Computed values

We ran r²SCAN on Y3MgFe [C2/m] and found that its average QTAIM atomic volume of Y is 24.8 Å3, its average QTAIM atomic volume of Mg is 35.2 Å3 and its average QTAIM atomic volume of Fe is 26.8 Å3.

We ran HSE06 + spin-orbit coupling on the junction between In0.25Al0.125Ga0.625N and In0.25Ga0.75N grown on GaN(0001) (remark: this method failed a lab check: barrier for holes) and found that its valence band offset (In0.25Al0.125Ga0.625N relative to In0.25Ga0.75N) is -0.108 eV.

When LiLa(CO3)2 [C2/c, No. 15] (at 300 kelvin) is calculated with r²SCAN, the phonon thermal conductivity in the a direction inside one 100 nm grain is 2.6 W/(m·K) and the κL along c in a single 100 nm grain is 1.9 W/(m·K).

We ran r²SCAN on V4CN [P2_1/c, No. 14] and found that its energy of the lowest plasmon mode is 12.92 eV and its width of the hyperbolic region is 0.00 eV.

When Au-197 Moessbauer spectrometry of Mg5Pd4Au [P4/mmm, No. 123] is calculated with r²SCAN, the quadrupolar splitting for Au is 0.24 mm/s, the main component Vzz of the EFG tensor at Au is 2.25 ×10²¹ V/m² and the ηQ(Au) is 0.00.

We ran r2SCAN+rVV10 with HSE06 band edges on a NbSe3 (001) contact to Y3Al5O12 (110) (remark: this method failed a lab check: a barrier's change between two metals on one substrate) and found that its Schottky barrier height for electrons is 3.28 eV and its Schottky barrier height for holes is 2.96 eV.

We ran r²SCAN on cubic titanium pyrophosphate [Pa-3, No. 205] and found that its effective mass of the electron polaron is 4.6 m_0.

When V4CrGa [C2/m, No. 12] is calculated with r2SCAN + spin-orbit coupling, the magnetocrystalline anisotropy constant is 0.12 MJ/m³ and the E_MAE is 0.013 meV per magnetic atom.